DFT results

Within r²SCAN, Mg6NiBi2 (space group P-62m) is found to have a nickel electric field gradient (Vzz) of 2.55 ×10²¹ V/m², an EFG asymmetry (Ni) of 0.00, a magnitude of the Ni quadrupole coupling constant of 9.99 MHz, a highest nuclear quadrupole resonance frequency of nickel of 5.00 MHz, a bismuth electric field gradient (Vzz) of 40.0 ×10²¹ V/m² and an EFG asymmetry (Bi) of 0.00.